When ordered KHf0.75Ti0.25S2 [R-3m, rhombohedral] is calculated with MS0 (remark: doubtful: it includes the strain energy of another functional's geometry), the formation energy from the elements is -1.54 eV atom⁻¹. When ordered Ta0.25Nb0.75W [Pmmm, orthorhombic] is calculated with PBEsol, the formation energy from the elements is -0.06 eV atom⁻¹. We ran LDA on AlAu2Zr3 [Fd-3m, cubic] (remark: doubtful: it includes the strain energy of another functional's geometry) and found that its formation energy from the elements is -0.52 eV atom⁻¹. We ran LDA on GaO [Immm, orthorhombic] (remark: doubtful: it includes the strain energy of another functional's geometry) and found that its formation energy from the elements is -1.83 eV atom⁻¹. When LaY5Sb4As2 [P1] is calculated with PBEsol, the formation energy from the elements is -1.31 eV atom⁻¹. We ran PET-OMat-S (machine-learned potential) on Ni6PdFe3 [P21/m, monoclinic] and found that its formation energy from the elements is -0.03 eV atom⁻¹. We ran SevenNet-l3i5 (machine-learned potential) on Bi3InTe4 [I4/mmm, tetragonal] and found that its formation energy from the elements is -0.15 eV atom⁻¹. We ran r2SCAN+rVV10 on Cu5Pt4Co [P-1, triclinic] and found that its formation energy from the elements is -0.13 eV atom⁻¹. We ran MACE-MPA-0 (machine-learned potential) on GaZnIrTi [F-43m, cubic] and found that its formation energy from the elements is -0.50 eV atom⁻¹. We ran r²SCAN on Ga5AlPNAs4 [Cm] and found that its formation energy from the elements is -0.40 eV atom⁻¹. We ran PBEsol on ordered Si2.5Ge0.5SnC [Cm, monoclinic] and found that its formation energy from the elements is 0.25 eV atom⁻¹. We ran WC on ZnCaS2 [Pmmn, orthorhombic] and found that its formation energy from the elements is -1.40 eV atom⁻¹. When Hf2MgC [R3m, rhombohedral] is calculated with BEEF-vdW (remark: doubtful: it includes the strain energy of another functional's geometry), the formation energy from the elements is -0.48 eV atom⁻¹. When NiCoMoSi3 [Pm, monoclinic] is calculated with SCAN (remark: doubtful: it includes the strain energy of another functional's geometry), the formation energy from the elements is -0.27 eV atom⁻¹. We ran HSE06 on Re2Lu [P63/mmc, hexagonal] (remark: doubtful: it includes the strain energy of another functional's geometry) and found that its formation energy from the elements is -0.31 eV atom⁻¹. When BiSc3SbTe [C2, monoclinic] is calculated with r²SCAN, the formation energy from the elements is -1.12 eV atom⁻¹.